{"formula": "vacant oxygen site near the boundary between amorphous Al2O3 and the (-201) face of β-phase Ga2O3", "case": "site in the amorphous Al2O3 film, 3.7 Å off interface 1, CN = 3 (Al)", "xc": "HISS", "remark": "one site in one model; a lower structure may be missing; the same calculation in HSE06 missed its lab check", "E(+2/0) − EV(β-Ga2O3) [eV]": 5.03}
{"formula": "(0001)-oriented hexagonal La2O3 with a hydroxylated surface carrying 10.0 OH sites per nm²", "case": "O atom (in CHO2; bonded to C, and to La of the surface; accepting 3 H bonds from O) of reacted HCOOH (split into CHO2 (on La) and H (on O)), adsorption density 0.83 nm⁻²", "xc": "HSE06 ΔSCF on r2SCAN+rVV10 geometries", "remark": "its lab check passed, but had no case like this; one of several forms of this termination; the surface is metastable, as it has a lower form; other products may be lower; a little less sure, as it converged slowly", "O 1s core-level binding energy (CLBE, from the surface's pre-adsorption vacuum level, aligned to one measured peak) [eV]": 535.08}
{"formula": "4H-SiC", "case": "F_i-B_Si associate, 4H polytype, charge -1, spin 1/2, on the quasi-cubic site of Si, about C1 symmetry, nucleus: B with 1 F at 1.39 Å and 3 C at 1.71 to 1.72 Å, part of the defect, 3.22 Å from the atom with the most spin", "xc": "DFT-HSE06", "remark": "this charge is never the stable one; in a test radical the isotropic part was over 25% off the all-electron value", "smallest-magnitude principal value of the ¹¹B hyperfine tensor [MHz]": 0.54, "boron-11 HFC principal value (second largest in magnitude) [MHz]": 0.68, "boron-11 HFC principal value (largest in magnitude) [MHz]": 8.09, "core-polarization contribution to the ¹¹B isotropic hyperfine coupling constant [MHz]": -2.18}
{"formula": "the gas-phase silylation WOF4 + SiH2Cl2 → WO(SiHCl2)F3 + HF", "xc": "PW6B95-D3(BJ)//ωB97X-D3(BJ)", "remark": "not checked against measurements", "ΔrH(298 K) [kJ/mol]": 124.4}